ordered SnTe₀.₂₅Se₀.₇₅(100) surface (Pm, No. 6), Sn-terminated, with 2 Se, Sn and Sn beneath and, on the other side, Sn-terminated, with TeSe beneath
functional: r²SCAN+rVV10
average surface energy of the two slab faces: 0.38 J m⁻²
azimuthally averaged mean surface stress (tensile > 0): 0.4 N/m

Ni2CuAl (P4/mmm), (100) surface, ending in NiAl over NiCu and, on the other side, ending in NiCu over NiAl
functional: DFT-r2SCAN
average surface energy of the two slab faces: 2.32 J m⁻²
azimuthally averaged mean surface stress (tensile > 0): 1.6 N/m

Al₁₀V(100) surface (Fd3̄m, No. 227), terminated by 4 Al, with Al beneath and, on the other side, terminated by 2 Al, with 4 Al beneath
functional: DFT-r2SCAN
average surface energy of the two slab faces: 1.21 J m⁻²
azimuthally averaged mean surface stress (tensile > 0): 2.4 N/m

pyrochlore Lu₂O₇V₂(331) surface, O-terminated, with O, 2 Lu (out of Lu₃VO₄) and O beneath and, on the other side, terminated by LuVO₄ (out of Lu₃VO₄), with 2 O beneath
functional: DFT-r2SCAN
average surface energy of the two slab faces: 1.11 J m⁻²
azimuthally averaged mean surface stress (tensile > 0): 1.6 N/m

BiPbPd₂(110) surface (Cm, No. 8), Pd-terminated, with Bi beneath and, on the other side, Pd-terminated, with Pb beneath
functional: DFT-r2SCAN
average surface energy of the two slab faces: 0.66 J m⁻²
azimuthally averaged mean surface stress (tensile > 0): 1.4 N/m

Y3AlC (Pm-3m), (100) surface, ending in Y2C over YAl and, on the other side, ending in YAl over Y2C
functional: DFT-r2SCAN
average surface energy of the two slab faces: 1.22 J m⁻²
azimuthally averaged mean surface stress (tensile > 0): 0.9 N/m

Al₁₈Mg₃Ta₂(111) surface (Fd3̄m, No. 227), Mg-terminated, with 3 Al beneath and, on the other side, terminated by 3 Al, with 3 Al and 6 Al beneath
functional: DFT-r2SCAN
average surface energy of the two slab faces: 1.15 J m⁻²
azimuthally averaged mean surface stress (tensile > 0): 2.1 N/m

Gd₃OZn(111) surface (Pm3̄m, No. 221), terminated by a half-occupied layer of O, with Gd₃Zn beneath
functional: DFT-r2SCAN
average surface energy of the two slab faces: 1.00 J m⁻²
azimuthally averaged mean surface stress (tensile > 0): 0.2 N/m

B₂Co₅Ta₃(001) surface (P4/mbm, No. 127), terminated by 5 Co, with Ta₃B₂ beneath and, on the other side, Ta₃B₂-terminated, with 5 Co beneath
functional: DFT-r2SCAN
average surface energy of the two slab faces: 3.46 J m⁻²
azimuthally averaged mean surface stress (tensile > 0): 3.8 N/m

In₃RbS₅(001) surface (P2/m, No. 10), terminated by a half-occupied layer of Rb, with S beneath
functional: r²SCAN+rVV10
average surface energy of the two slab faces: 0.42 J m⁻²
occupied surface-state level above the bulk VBM: 0.30 eV
azimuthally averaged mean surface stress (tensile > 0): 0.3 N/m

In₄Pd₂Sc(101) surface (P4/mmm, No. 123), In-terminated, with In and 2 Pd beneath and, on the other side, Sc-terminated, with In beneath
functional: DFT-r2SCAN
average surface energy of the two slab faces: 1.09 J m⁻²
azimuthally averaged mean surface stress (tensile > 0): 1.0 N/m

Heusler AlMnPd₂(111) surface, Mn-terminated, with Pd beneath and, on the other side, Pd-terminated, with Al beneath
functional: DFT-r2SCAN
average surface energy of the two slab faces: 1.64 J m⁻²
azimuthally averaged mean surface stress (tensile > 0): 2.2 N/m

HfRh₄Y₃(100) surface (P4/mmm, No. 123), terminated by 4 Rh, with Y₃Hf beneath and, on the other side, Y₃Hf-terminated, with 4 Rh beneath
functional: DFT-r2SCAN
average surface energy of the two slab faces: 2.03 J m⁻²
azimuthally averaged mean surface stress (tensile > 0): -0.4 N/m

W17O47 (P2/m), (001) surface, ending in W over O and O and, on the other side, ending in O over O and WO
functional: DFT-r2SCAN
average surface energy of the two slab faces: 0.99 J m⁻²
azimuthally averaged mean surface stress (tensile > 0): 0.9 N/m

Ba₂In₄Pd₅(010) surface (Fmmm, No. 69), terminated by 2 In, with 4 Pd beneath and, on the other side, Ba₂Pd-terminated, with 2 In beneath
functional: DFT-r2SCAN
average surface energy of the two slab faces: 0.81 J m⁻²
azimuthally averaged mean surface stress (tensile > 0): 0.8 N/m

weberite-type Ag₂O₇Te₂(110) surface, terminated by a half-occupied layer of O, with O and 2 O beneath
functional: DFT-r2SCAN
average surface energy of the two slab faces: 0.81 J m⁻²
azimuthally averaged mean surface stress (tensile > 0): 1.9 N/m

GaHfNi(112̄1) surface (P6̄2m, No. 189), NiGa-terminated, with Hf beneath and, on the other side, terminated by 2 Ni, with 2 Hf beneath
functional: DFT-r2SCAN
average surface energy of the two slab faces: 1.97 J m⁻²
azimuthally averaged mean surface stress (tensile > 0): 1.9 N/m

In₃IrPtTi₃(112̄0) surface (P6̄, No. 174), IrPt-terminated, with Ti beneath and, on the other side, terminated by 2 In, with In beneath
functional: DFT-r2SCAN
average surface energy of the two slab faces: 1.60 J m⁻²
azimuthally averaged mean surface stress (tensile > 0): 2.4 N/m

Al₄CoCu₃(001) surface (P4/mmm, No. 123), Cu-terminated, with Al, Cu, Al and Co beneath and, on the other side, Al-terminated, with Cu, Al and Co beneath
functional: DFT-r2SCAN
average surface energy of the two slab faces: 1.59 J m⁻²
azimuthally averaged mean surface stress (tensile > 0): 2.2 N/m

IrS₈Sn₃(101̄7) surface (R3̄m, No. 166), terminated by 2 S (out of 3 S), with S (out of 3 S), S, SnIr, S, 2 S (out of 3 S) and 2 Sn beneath and, on the other side, terminated by S (out of 3 S), with 2 S (out of 3 S), 2 Sn, S (out of 3 S) and S beneath
functional: r²SCAN+rVV10
average surface energy of the two slab faces: 0.34 J m⁻²
azimuthally averaged mean surface stress (tensile > 0): 0.1 N/m

N₂Ti₃Zn(101̄1) surface (P6₃/mmc, No. 194), terminated by Zn (out of ZnN), with Ti, Ti, N (out of ZnN), Ti, N, ZnN and Ti beneath and, on the other side, Ti-terminated, with N, Zn (out of ZnN), Ti, Ti, Ti, N (out of ZnN) and N beneath
functional: DFT-r2SCAN
average surface energy of the two slab faces: 1.90 J m⁻²
azimuthally averaged mean surface stress (tensile > 0): 1.8 N/m

AlC₄Ti₃(210) surface (Pm3̄m, No. 221), Ti₂C₂-terminated, with TiAlC₂ beneath and, on the other side, TiAlC₂-terminated, with Ti₂C₂ beneath
functional: DFT-r2SCAN
average surface energy of the two slab faces: 2.49 J m⁻²
azimuthally averaged mean surface stress (tensile > 0): 1.5 N/m

Cs2Mo3As3 (P-6m2), (21-30) surface, ending in As (out of CsAs2) over As (out of CsMoAs), Mo (out of CsMo), Mo (out of MoAs) and As and, on the other side, ending in As over As (out of MoAs), Cs (out of CsMo), Mo, CsMo (out of CsMoAs), Cs, CsAs (out of CsAs2) and Mo
functional: r²SCAN+rVV10
average surface energy of the two slab faces: 0.61 J m⁻²
azimuthally averaged mean surface stress (tensile > 0): 0.2 N/m

YHfRh2 (P4/mmm), (100) surface, ending in 2 Rh over YHf and, on the other side, ending in YHf over 2 Rh
functional: DFT-r2SCAN
average surface energy of the two slab faces: 2.08 J m⁻²
azimuthally averaged mean surface stress (tensile > 0): -0.4 N/m